When Mn5CdS (space group P4/mmm) is calculated with GGA-PBEsol, the density is 7.599 g/cm3, the nearest-neighbor distance averaged over all atoms is 2.390 Å, the unit cell dimension a is 3.752 Å, the c-axis lattice parameter is 6.508 Å and the ⟨dNN⟩ (S site, 8-fold coordination) is 2.285 Å.